Simulation summary

PET-OMat-S (machine-learned potential) gives an indium substitutional on cadmium in ordered Mg0.5Cd0.5SnP2 (No. 82) (substituted fraction x = 1/4) a substitutional energy of 0.00 eV.
PET-OMAD-S (machine-learned potential) predicts that an aluminum substitutional on tin in ordered Sn0.25Si0.75 (No. 166) (substituted fraction x = 1/8) has a substitutional energy of 0.00 eV.
GGA-PBE predicts that a germanium substitutional on antimony (next to 4 In) in In4AlN2Sb3 (No. 8) (substituted fraction x = 1/9) has a substitutional energy of 0.21 eV.
GGA-PBEsol gives S substituting for N (site 2 of 2) in B3C6PN2 (P1) (1 in 8) a substitutional energy of 4.28 eV.
GGA-PBEsol predicts that Hg substituting for In in Sc2InN3 (P-3m1) (under +3% of biaxial strain in the (0001) plane ({111} on the underlying cubic axes), 1 in 4) (remark: doubtful: it includes the strain energy of another functional's geometry) has a substitutional energy of 3.09 eV.
GGA-PBEsol gives a strontium substitutional on potassium (14-fold site) in K3Au3Sb2 (No. 166) (substituted fraction x = 1/12) (remark: doubtful) a substitutional energy of -0.53 eV.
optB88-vdW gives an antimony substitutional on selenium (site 4 of 4) in Sn3S2Se4 (No. 156) (substituted fraction x = 1/16) (remark: doubtful: it includes the strain energy of another functional's geometry) a substitutional energy of 1.15 eV.
r²SCAN gives a lead substitutional on germanium in CaPd2Ge2 (No. 139) (substituted fraction x = 1/10) a substitutional energy of 0.79 eV.
GGA-PBE gives Mg substituting for Al (next to 4 N) in Ga2Al2N3As (P3m1) (1 in 8) a substitutional energy of -0.37 eV.
PET-OMAD-S (machine-learned potential) predicts that a phosphorus substitutional on arsenic in a sheet of WAsBr (at an equibiaxial in-plane strain of +2%, 1 of every 12 replaced) has a substitutional energy of -0.29 eV.
revPBE predicts that P substituting for S in Mg2SSe (I-4m2) (1 in 8) (remark: doubtful: it includes the strain energy of another functional's geometry) has a substitutional energy of 3.17 eV.
MACE-MPA-0 (machine-learned potential) predicts that a phosphorus substitutional on carbon (site 6 of 6) in TiSiC2 (No. 156) (substituted fraction x = 1/18) has a substitutional energy of -0.35 eV.
GGA-PBE predicts that a sulfur substitutional on nitrogen in wurtzite AlN (No. 186) (substituted fraction x = 1/24) (remark: doubtful) has a substitutional energy of 4.32 eV.
LDA predicts that a mercury substitutional on gallium (next to 3 As and 1 Sb) in In2GaSbAs2 (No. 156) (substituted fraction x = 1/6) (remark: doubtful: it includes the strain energy of another functional's geometry) has a substitutional energy of 0.54 eV.
SevenNet-0 (machine-learned potential) gives a fluorine substitutional on oxygen in rock salt CdO (substituted fraction x = 1/16) a substitutional energy of -0.81 eV.
PBE+D3(BJ) predicts that an antimony substitutional on tungsten (next to 6 Se) in WSSe (No. 187) (substituted fraction x = 1/12) has a substitutional energy of 4.69 eV.
GGA-PBEsol gives a zinc substitutional on indium in ScInSi2O7 (No. 5) (substituted fraction x = 1/4) a substitutional energy of 2.79 eV.
PBE+D3(BJ) gives a carbon substitutional on nitrogen in Al3NO3 (No. 166) (substituted fraction x = 1/4) a substitutional energy of 5.00 eV.
r²SCAN gives an arsenic substitutional on germanium (site 2 of 6) in ordered Ge0.6Si0.4 (No. 1) (substituted fraction x = 1/18) (remark: doubtful: it includes the strain energy of another functional's geometry) a substitutional energy of 0.64 eV.
revPBE gives a gallium substitutional on germanium in Ge3N4 (No. 220) (substituted fraction x = 1/12) (remark: doubtful: it includes the strain energy of another functional's geometry) a substitutional energy of 0.67 eV.
MACE-MPA-0+D3(BJ) (machine-learned potential) predicts that a selenium substitutional on phosphorus (next to 1 Al and 3 Ga) in AlInGa4P4As2 (No. 8) (substituted fraction x = 1/12) has a substitutional energy of -0.15 eV.
GGA-PBE predicts that a boron substitutional on carbon (site 1 of 2) in HfMoC (No. 157) (substituted fraction x = 1/9) (remark: doubtful: it includes the strain energy of another functional's geometry) has a substitutional energy of 0.67 eV.
rev-vdW-DF2 gives Re substituting for Mo in TiMoS4 (P-6m2) (1 in 4) a substitutional energy of 1.36 eV.
SevenNet-l3i5 (machine-learned potential) gives a platinum substitutional on ruthenium in C15 LaRu2 (No. 227) (substituted fraction x = 1/16) a substitutional energy of -1.57 eV.